DFT results

Formula; System; Functional; Remark; Shortest Mo-Ru distance [Å]; Shortest Mo-Al distance [Å]; Bader charge of the Mo solute [e]; Expansion normal to the boundary, relative to the clean one [Å]
substitutional Mo on the Al site at the Σ5(310)[001] symmetric tilt grain boundary of CsCl-type RuAl; 1.18 solute atoms per nm²; r²SCAN; the solute's site lies off the boundary plane; 2.53; 2.86; 0.88; 0.04